Calculations on the (21-30) La3Sb5Zr surface (P6_3/mcm) with r2SCAN+rVV10 yield a specific surface energy of 0.87 J/m².

With DFT-r2SCAN, we obtain for the (110) Ba3IrO7 surface (P4/mbm) (remark: perhaps lowered by a distortion) a specific surface energy of 0.56 J/m².

Calculations on the (310) Hg2STe2Zn surface (Cmc2_1) with r2SCAN+rVV10 yield a specific surface energy of 0.29 J/m².

Calculations on the (010) Ga4O9Sr3 surface (Cmm2) with DFT-r2SCAN yield a specific surface energy of 1.37 J/m².

With r2SCAN+rVV10, we obtain for the (0001) GaInSe3 surface (P6_1) (remark: may be polar) a specific surface energy of 0.50 J/m².

Calculations on the (10-11) surface of Y5Si3C (P63/mcm) with DFT-r2SCAN (remark: perhaps lowered by a distortion) yield a specific surface energy of 1.12 J/m².

Calculations on the (130) N5TaY4 surface (I4) with DFT-r2SCAN yield a specific surface energy of 1.20 J/m².

Calculations on the (116) GaIn2P3 surface (I-4m2) with DFT-r2SCAN yield a specific surface energy of 0.74 J/m².

Calculations on the (100) InMg2Pd surface (F-43m) with DFT-r2SCAN yield a specific surface energy of 0.77 J/m².

With DFT-PBEsol, we obtain for the (010) In4Se3 surface (Pnnm) a specific surface energy of 0.27 J/m².

With DFT-r2SCAN, we obtain for the (121) AuGaSr surface (Imm2) a specific surface energy of 0.76 J/m².

Calculations on the (01-12) PrS3Sm surface (R-3) with r2SCAN+rVV10 yield a specific surface energy of 0.70 J/m².

Calculations on the (010) Ba2FeO4 surface (P2_1/c) with DFT-r2SCAN yield a specific surface energy of 0.71 J/m².

Calculations on the (211) surface of Bi2Ru2O7 (Fd-3m) with DFT-PBEsol yield a specific surface energy of 1.18 J/m².

Calculations on the (10-13) Si2Te3 surface (P-31m) with r2SCAN+rVV10 yield a specific surface energy of 0.26 J/m².

With DFT-r2SCAN, we obtain for the (21-30) AgAlO2 surface (P6_3/mmc) a specific surface energy of 1.30 J/m².

With DFT-r2SCAN, we obtain for the (101) ordered BeSn0.5Si0.5As2 surface (I-4) (remark: may be polar) a specific surface energy of 1.02 J/m².

With r2SCAN+rVV10, we obtain for the (132) surface of Cd3Te2Se (Imm2) a specific surface energy of 0.40 J/m².

With DFT-r2SCAN, we obtain for the (101) GeO surface (P2_12_12_1) a specific surface energy of 0.39 J/m².

With DFT-r2SCAN, we obtain for the (10-11) MgNiTe2 surface (P-3m1) a specific surface energy of 0.43 J/m².

Calculations on the (010) BaCr2O4 surface (Pmmn) with DFT-r2SCAN (remark: may be polar) yield a specific surface energy of 1.98 J/m².

With DFT-r2SCAN, we obtain for the (010) surface of HfTiN (Pmn21) a specific surface energy of 2.63 J/m².

Calculations on the (210) Ag6Br8Hg surface (Fm-3m) with DFT-r2SCAN yield a specific surface energy of 0.20 J/m².

With r2SCAN+rVV10, we obtain for the (0001) GeYZn surface (P6_3/mmc) a specific surface energy of 1.71 J/m².

Calculations on the (201) GaIn2Na surface (P4/mmm) with r2SCAN+rVV10 yield a specific surface energy of 0.52 J/m².

Calculations on the (100) Ga3Rh2Sr surface (Cmcm) with DFT-r2SCAN yield a specific surface energy of 1.07 J/m².

With r2SCAN+rVV10, we obtain for the (010) Sc2Se3 surface (Pnma) a specific surface energy of 0.69 J/m².

With DFT-r2SCAN, we obtain for the (11-3) Ag2F6GaNa surface (P2_1/c) a specific surface energy of 0.54 J/m².

With DFT-r2SCAN, we obtain for the (311) Mo7Nb surface (Fm-3m) (remark: perhaps lowered by a distortion) a specific surface energy of 1.76 J/m².

Calculations on the (201) surface of BaCu3As2 (C2/m) with DFT-r2SCAN yield a specific surface energy of 0.70 J/m².

With r2SCAN+rVV10, we obtain for the (11-20) surface of NaLiZnS2 (P3m1) a specific surface energy of 0.62 J/m².

With DFT-r2SCAN, we obtain for the (01-15) surface of La2Pt3Ge (R-3m) a specific surface energy of 1.02 J/m².